Task: estimate the PBEsol on r2SCAN+rVV10 geometries result for an isolated slab with 8 metal-atom layers built from bulk ferroelectric Pca21 Hf$_{0.5}$Zr$_{0.5}$O$_{2}$ in the (011) orientation (polar axis c, Hf and Zr in alternate planes, at +1.5% biaxial strain, bare, faces named by its polarization as cut) (remark: not checked against measurements).
Answer: energy of the equally strained crystal that it was cut from relative to the bulk monoclinic (P21/c) phase without strain 74.2 meV per cation